Crystal  Case  Method  Remark  Result
isolated Cd⁰–Ba⁰ atom pair  lowest electronic state found, spin-unrestricted  scalar-relativistic LDA  unlike r2SCAN's  twice the total spin projection (2S_z) at 0.6 Å 2; twice the total spin projection (2S_z) at 3 Å 0.00; twice the total spin projection (2S_z) at 3.25 Å 0.00
isolated Zn⁰–Cd⁰ atom pair  lowest electronic state found, spin-unrestricted  scalar-relativistic r²SCAN  the basis may hold a barely bound electron too tightly  twice the total spin projection (2S_z) at 0.3 Å 0.00